corundum (Al$_{2}$O$_{3}$), cobalt interstitial, charge +1, spin 1, about S6 symmetry, nucleus: Co with 6 O at 2.05 Å and 2 Al at 2.18 Å, part of the defect and with the most spin; DD-PBE0 on HSE06 geometries (remark: transition-metal guests' couplings missed their lab check; the orbital term is left out, and may be large); isotropic ⁵⁹Co hyperfine coupling a -198 MHz; axial ⁵⁹Co hyperfine coupling b (A∥ = a + 2b) -22.9 MHz